First-principles data

DFT (r2SCAN) run on CaScB12 (P4/mmm) finished: unscreened Drude plasma frequency ħω_p = 3.08 eV, minimum unscreened ħω_p over polarizations = 2.37 eV, lowest plasmon excitation energy = 1.16 eV, above-plasmon transparency window width = 0.27 eV, solar absorptance α_s (opaque) = 65 %, daylight transmittance of a 10 nm film = 48 %